Simulation summary

At the vdW-DF-cx level, Ba2MoW5Se6 (Pm) (remark: doubtful) shows an electronic density of states near the Fermi level (within about 0.4 eV) of 0.390 states/eV per atom.
According to DFT-LDA, W3Pt (Pm-3n) has an electronic density of states near the Fermi level (within about 0.4 eV) of 0.881 states/eV per atom.
According to r²SCAN, a Ge-on-Bi substitution in La3BiO (R-3m) (substituted fraction x = 1/7) has an electronic density of states near the Fermi level (within about 0.4 eV) of 0.993 states/eV per atom.
At the r²SCAN level, Ta3V3Nb (R-3) shows an electronic density of states near the Fermi level (within about 0.4 eV) of 1.492 states/eV per atom and an E_mix (ref. Ta6Nb and V6Nb, both R-3) of 17.57 meV/atom.